Simulation summary

Formula & Symmetry & Functional & Result \\
\hline
Na2UTaO6 & P4mm & r²SCAN+U shifted to the HSE06 gap & long-wavelength index of refraction 1.96; high-frequency dielectric constant 3.84; refractive index at 589 nm 2.00; long-wavelength birefringence 0.007; birefringence value (Δn) at λ = 589 nm 0.005; Abbe number (νd) 29 \\
indium gallium chromium oxide In2GaCrO6 & R3 & r²SCAN+U & number of 4p electrons per gallium atom in filled states 0.7; band center ε_4p − E_VBM of occupied Ga states -4.42 eV; number of 3d electrons per chromium atom in filled states 4.1; band center ε_3d − E_VBM of occupied Cr states -2.01 eV; number of 2p electrons per oxygen atom in filled states 4.9; band center ε_2p − E_VBM of occupied O states -3.04 eV \\